V3W5 [Im-3m], on the lattice of Nb3W5
functional: r²SCAN
bulk resistivity at room temperature: 8.7 micro-ohm cm

LaRhGa<sub>5</sub> [P4/mmm]
functional: PBEsol
bulk resistivity at room temperature: 18.7 micro-ohm cm